DFT results

We ran DFT (r2SCAN) on Cu4ZnCdGe2Te8 (space group C2) and found that its mixing energy relative to Cu2CdGeTe4 and Cu2ZnGeTe4 in the C2 structure is 2.560 meV/atom.